[HSE06] PtIBr (Pc): calculated minimum direct band gap = 1.95 eV, calculated energy gap including spin-orbit interaction = 1.56 eV
[r2SCAN+U] NiRhOF7 (C2/m): ρ = 3.84 g cm⁻³, decomposition energy ΔE_d (compound minus competing phases) = 35 meV atom⁻¹, DOS at E_F = 0.61 per eV per atom
[r2SCAN] AgCsBr3 (I4/mmm): volume per atom = 32.4 Å³ per atom
[r2SCAN] Al2Th3C2 (I4/mmm): magnetic moment per atom = 0.00 μB per atom
[HSE06] MoWO6 (P2/c): volume per atom = 13.9 Å³ per atom
[r2SCAN+U] Th2Ce3O10 (C2/m): volume per atom = 13.9 Å³ per atom
[r2SCAN+rVV10] bismuth oxide (P-421c): ρ = 9.25 g cm⁻³, decomposition energy ΔE_d (compound minus competing phases) = 13 meV atom⁻¹, atomization energy per atom = 4.06 eV atom⁻¹ [measured: density 9.14 g/cm³ (β, tetragonal); Bi2O3 (P21/c): cohesive energy 3.61 eV per atom (heats of formation)]
[r2SCAN] trivanadium heptoxide (P1) (remark: the magnetic order is undecided): max. atomic moment = 0.73 μ_B, saturation magnetisation μ_0M_s = 0.09 T, FM stabilisation energy against the most favourable competing order = 1 meV per magnetic atom